Simulation summary

Calculations on RuRh3 [I4/mmm] with PBEsol yield a volume of 13.5 Å³ per atom.
Calculations on CrSbS3 [Pnma] with HSE06 yield a volume of 20.9 Å³ per atom.
With MS-B86bl, we obtain for NiCu2 intermetallic [P-3m1, trigonal] a volume of 11.0 Å³ per atom.
With PBEsol, we obtain for Fe4As4SbP3 [Cm] a volume of 14.3 Å³ per atom.
Calculations on HgGaTeI [P3m1, trigonal] with r²SCAN+D3(BJ) yield a volume of 33.3 Å³ per atom.
Calculations on Au6In [R-3] with PBEsol yield a volume of 17.7 Å³ per atom.
Calculations on Cu2ZnSiS3Te [Cm, monoclinic] with PBEsol yield a volume of 19.4 Å³ per atom.
With r2SCAN, we obtain for La2Y3PdPt intermetallic [P-1, triclinic] a volume of 28.5 Å³ per atom.